Simulation summary

## GaN(0001), with three F for every four top Ga atoms, reaction GaBr2* + F* + SiBr4(g) → GaBr3* + SiFBr3(g) at a top Ga atom (originally bonded to 3 N and 3 F), 1.40 nm² cell
r2SCAN+rVV10 results
remark: not checked against measurements; a state may be metastable; the polar slab has an unscreened field
reaction energy of the ligand's uptake: -1.04 eV

## LaF$_3$ (0001), reaction La(CH3CN)* + CH3CN(g) → La(CH3CN)2* at a top La atom (originally bonded to 9 F), 1.33 nm^2 surface supercell
rev-vdW-DF2//r2SCAN+rVV10 results
remark: not checked against measurements; a state may be metastable
reaction energy of the ligand's uptake: -0.01 eV

## m-HfO$_2$($\bar{1}$11) chlorinated to 9.2 Cl per nm², reaction Hf(OiPr)* + Cl* + iPrOH(g) → Hf(OiPr)2* + HCl(g) at a top Hf atom (originally bonded to 4 O and 3 Cl), 1.31 nm^2 surface supercell
RPBE//r2SCAN+rVV10 results
remark: not checked against measurements; a state may be metastable; includes the strain of a crowded layer; may include a rearrangement of the surface
reaction energy of the ligand's uptake: 0.19 eV

## ScF3(100) at its sixfold site, reaction Sc(py)* + pyridine(g) → Sc(py)2* (py = pyridine) at a top Sc atom (originally bonded to 6 F), 1.62 nm² cell
rev-vdW-DF2//r2SCAN+rVV10 results
remark: not checked against measurements; a state may be metastable
reaction energy of the ligand's uptake: -1.04 eV

## CrF$_3$(01$\bar{1}$2) at its fivefold site, reaction Cr* + F* + Hhfac(g) → Cr(hfac)* + HF(g) at a top Cr atom (originally bonded to 5 F), 1.27 nm^2 surface supercell
HSE06-D3(BJ)//r2SCAN+rVV10 results
remark: not checked against measurements
reaction energy of the ligand's uptake: -1.24 eV

## GaF$_3$(01$\bar{1}$2) at its fivefold site, reaction Ga* + PEt3(g) → Ga(PEt3)* at a top Ga atom (originally bonded to 5 F), 2.01 nm^2 surface supercell
HSE06-D3(BJ)//r2SCAN+rVV10 results
remark: not checked against measurements; a state may be metastable
reaction energy of the ligand's uptake: -2.44 eV

## 5-coordinate surface site on α-AlF$_3$(01$\bar{1}$2), reaction Al* + PEt3(g) → Al(PEt3)* at a top Al atom (originally bonded to 5 F), 1.92 nm^2 surface supercell
ωB97M-V//r2SCAN+rVV10 results
remark: not checked against measurements
reaction energy of the ligand's uptake: -2.00 eV

## α-PdCl2(110), reaction Pd(C2H5)* + Cl* + C2H6(g) → Pd(C2H5)2* + HCl(g) at a top Pd atom (originally bonded to 4 Cl), 1.55 nm² cell
rev-vdW-DF2//r2SCAN+rVV10 results
remark: not checked against measurements; a state may be metastable
reaction energy of the ligand's uptake: 1.30 eV